{"formula": "GaAlF6", "sg": "R-3, No. 148", "xc": "r2SCAN", "vibrational Helmholtz free energy at 50 K [meV atom⁻¹]": 65, "vibrational Helmholtz free energy at 100 K [meV atom⁻¹]": 64, "vibrational Helmholtz free energy at 200 K [meV atom⁻¹]": 56, "vibrational Helmholtz free energy at 298 K [meV atom⁻¹]": 41, "vibrational Helmholtz free energy at 600 K [meV atom⁻¹]": -43, "vibrational Helmholtz free energy at 1000 K [meV atom⁻¹]": -209}
{"formula": "Ag2TiTeO6", "sg": "R3, No. 146", "xc": "r2SCAN", "vibrational Helmholtz free energy at 50 K [meV atom⁻¹]": 61, "vibrational Helmholtz free energy at 100 K [meV atom⁻¹]": 58, "vibrational Helmholtz free energy at 200 K [meV atom⁻¹]": 45, "vibrational Helmholtz free energy at 298 K [meV atom⁻¹]": 24, "vibrational Helmholtz free energy at 600 K [meV atom⁻¹]": -77, "vibrational Helmholtz free energy at 1000 K [meV atom⁻¹]": -266}
{"formula": "AuIn5Te8", "sg": "C2", "xc": "r2SCAN+rVV10", "vibrational Helmholtz free energy at 50 K [meV atom⁻¹]": 17, "vibrational Helmholtz free energy at 100 K [meV atom⁻¹]": 8, "vibrational Helmholtz free energy at 200 K [meV atom⁻¹]": -24, "vibrational Helmholtz free energy at 298 K [meV atom⁻¹]": -67, "vibrational Helmholtz free energy at 600 K [meV atom⁻¹]": -245, "vibrational Helmholtz free energy at 1000 K [meV atom⁻¹]": -541}
{"formula": "Ca2Cu2HfS5", "sg": "C2/m, No. 12", "xc": "r2SCAN", "vibrational Helmholtz free energy at 50 K [meV atom⁻¹]": 34, "vibrational Helmholtz free energy at 100 K [meV atom⁻¹]": 31, "vibrational Helmholtz free energy at 200 K [meV atom⁻¹]": 13, "vibrational Helmholtz free energy at 298 K [meV atom⁻¹]": -16, "vibrational Helmholtz free energy at 600 K [meV atom⁻¹]": -145, "vibrational Helmholtz free energy at 1000 K [meV atom⁻¹]": -375}